According to SOGGA, a (110) slab of AlCoNiTa (space group F-43m, #216) (8.3 Å film) has an electron work function of 4.5 eV. At the TASK level, the (110) surface of Ca2La3Ir2 (space group C2/m) (11.2 Å film) shows a D(E) averaged from about 0.2 eV below to about 0.2 eV above EF of 0.656 states/eV per atom. At the DFT (r2SCAN) level, Bi at the Se position (Bi_Se) (site 2 of 2) in KLi2RbSe2 (space group P4mm, #99) (1 in 8) shows an a-axis lattice constant of 4.595 Å, a cell length c of 7.608 Å, an avg. dopant–NN distance (4 neighbors) of 2.943 Å and a relative change in volume per atom of 4.651 %. At the DFT (PBEsol) level, a neutral Sc-on-Mg antisite defect (Sc_Mg) in MgNi4Sc (space group F-43m, #216) (24-atom cell, from the pure elements) shows a defect formation enthalpy ΔHf of -0.7 eV. At the HSE06+D3(BJ) level, Br2I2Zr (space group P-1, #2) shows a calculated largest energy gap near the Fermi level of 2.873 eV and a calculated HOMO-LUMO gap of 2.873 eV. At the rev-vdW-DF2 level, Re at the Ti position (Re_Ti) in CaO4Ti2 (space group Cmcm, #63) (1 in 12) shows a D(E) averaged from about 0.4 eV below to about 0.4 eV above EF of 0.405 states/eV per atom. According to DFT (r2SCAN), W2S5O (space group I4/mmm) (remark: doubtful: the cell and its end members may not have kept one structure) has a ΔH_mix relative to WO3 (Pm-3m) and WS3 (Pm-3m) of 48.26 meV/atom. According to r²SCAN+D3(BJ), HfS8Ti2Zr (space group C2/m, #12) has a directional harmonic mean hole mass ⟨1/mh*⟩⁻¹ of 0.653 m_0.